First-principles data

According to DFT-r2SCAN, Ti12SnPb3 [Imm2] has a density of 7.482 g/cm³, a mean distance to the nearest neighbour of 2.822 Å, a lattice constant a of 5.784 Å, a lattice constant b of 9.551 Å, a lattice constant c of 10.56 Å and a mean distance from Sn to its 12 nearest neighbours of 2.950 Å.

According to r2SCAN+D3(BJ), HfTiPt2Se6Te2 [P1] has a density of 7.653 g/cm³, a mean distance to the nearest neighbour of 2.532 Å, a lattice constant a of 7.228 Å, a lattice constant b of 7.229 Å, a lattice constant c of 7.298 Å and a mean distance from Ti to its 8 nearest neighbours of 2.779 Å.

At the DFT-r2SCAN level, Mo2Rh4CoNi [Ima2] shows a density of 11.22 g/cm³, a mean distance to the nearest neighbour of 2.618 Å, a lattice constant a of 8.563 Å, a lattice constant b of 5.376 Å, a lattice constant c of 9.273 Å and a mean distance from Co to its 12 nearest neighbours of 2.656 Å.

At the DFT-PBEsol level, Fe3CoSn4 [Im-3m] (remark: not the ground state) shows a density of 9.857 g/cm³, a mean distance to the nearest neighbour of 2.677 Å, a lattice constant a of 6.182 Å, a mean distance from Co to its 8 nearest neighbours of 2.677 Å and a mean distance from Fe to its 8 nearest neighbours of 2.677 Å.

According to DFT-HSE06, Mg4TeS3 [Amm2] has a density of 2.558 g/cm³, a mean distance to the nearest neighbour of 2.483 Å, a lattice constant a of 4.192 Å, a lattice constant b of 9.693 Å, a lattice constant c of 10.26 Å and a mean distance from Te to its 4 nearest neighbours of 2.729 Å.

According to DFT-r2SCAN, PtAg5 [C2/m] has a density of 12.05 g/cm³, a mean distance to the nearest neighbour of 2.854 Å, a lattice constant a of 9.555 Å, a lattice constant b of 2.870 Å, a lattice constant c of 8.157 Å and a β of the conventional cell of 115.2 °.

According to DFT-PBEsol, MgZn3S2Se2 [Pm] has a density of 4.247 g/cm³, a mean distance to the nearest neighbour of 2.366 Å, a lattice constant a of 5.580 Å, a lattice constant b of 3.940 Å, a lattice constant c of 7.868 Å and a β of the conventional cell of 90.07 °.

At the r2SCAN+D3(BJ) level, W2Re3S6Se4 [Cm] shows a density of 8.417 g/cm³, a mean distance to the nearest neighbour of 2.413 Å, a lattice constant a of 15.74 Å, a lattice constant b of 3.168 Å, a lattice constant c of 11.37 Å and a β of the conventional cell of 92.74 °.

According to DFT-PBEsol, Mg2Au3Ag3Hg [Cm] has a density of 12.40 g/cm³, a mean distance to the nearest neighbour of 2.828 Å, a lattice constant a of 9.420 Å, a lattice constant b of 4.029 Å, a lattice constant c of 8.812 Å and a β of the conventional cell of 111.2 °.

According to DFT-r2SCAN, MgYZn2In [F222] has a density of 5.710 g/cm³, a mean distance to the nearest neighbour of 2.661 Å, a lattice constant a of 6.019 Å, a lattice constant b of 11.43 Å, a lattice constant c of 18.21 Å and a mean distance from Y to its 16 nearest neighbours of 3.405 Å.

At the DFT-PBEsol level, YScHg4 [P-1] shows a density of 11.69 g/cm³, a mean distance to the nearest neighbour of 3.031 Å and a mean distance from Hg to its 10 nearest neighbours of 3.132 Å.

According to DFT-r2SCAN, SnGePb5Si [P222] has a density of 7.345 g/cm³, a mean distance to the nearest neighbour of 2.795 Å, a lattice constant a of 6.529 Å, a lattice constant b of 6.549 Å, a lattice constant c of 6.638 Å and a mean distance from Si to its 4 nearest neighbours of 2.742 Å.